According to DFT (r2SCAN), In4S5 (I4/m) has a net spin moment of 0.00 μ_B/atom.

According to DFT (r2SCAN), hexagonal TmGeO (P6_3mc) (remark: 4f moments left out) has a net spin moment of 0.00 μ_B/atom.

According to DFT (r2SCAN), orthorhombic WPtGa4 (F222) has a net spin moment of 0.00 μ_B/atom.

At the r²SCAN+rVV10 level, rhombohedral Sr3Ca3SnGeS8 (R3m) shows a net spin moment of 0.00 μ_B/atom.

According to r²SCAN+rVV10, monoclinic ScAlBr6 (C2) has a net spin moment of 0.00 μ_B/atom.

According to DFT (r2SCAN), orthorhombic Hf2Zr5NbN8 (Immm) (remark: the magnetic order is undecided) has a net spin moment of 0.01 μ_B/atom.

At the DFT (r2SCAN) level, tetragonal Fe5Co5Al6Si4 (I-4) shows a net spin moment of 0.00 μ_B/atom.

At the r²SCAN+rVV10 level, tetragonal Ga2Al4Sb3As3 (I-42d) shows a net spin moment of 0.00 μ_B/atom.